First-principles data

DFT (r2SCAN) run on Zr(SO4)2 in Pnma finished: net magnetic moment μ = 0.00 μ_B/atom
DFT (r2SCAN) run on TaNb in Pm-3m finished: net magnetic moment μ = 0.00 μ_B/atom
DFT (r2SCAN) run on Gd₃AlO in P4/mbm finished: net magnetic moment μ = 4.54 μ_B/atom
DFT (r2SCAN) run on Sc₃ReO in C2/m finished: net magnetic moment μ = 0.00 μ_B/atom
DFT (r2SCAN) run on SrIr₂GaSi in P4/nmm finished: net magnetic moment μ = 0.00 μ_B/atom
DFT (r2SCAN) run on Ca₂Ni₅Cu₁₂ in R-3m finished: net magnetic moment μ = 0.05 μ_B/atom
hybrid DFT (HSE06) run on InAsTe₃ in C2/m finished: net magnetic moment μ = 0.00 μ_B/atom
DFT (r2SCAN) run on Heusler Pd₂ZrAl in Fm-3m finished: net magnetic moment μ = 0.00 μ_B/atom
DFT (r2SCAN) run on ZnBe₃Se₄ in I-42m finished: net magnetic moment μ = 0.00 μ_B/atom
r²SCAN+rVV10 run on CaAu8Bi3 in R3m finished: net magnetic moment μ = 0.00 μ_B/atom
r²SCAN+rVV10 run on Sb₃Se₂ in R-3m finished: net magnetic moment μ = 0.00 μ_B/atom
DFT (r2SCAN) run on In₄Se₃ in Pnnm finished: net magnetic moment μ = 0.00 μ_B/atom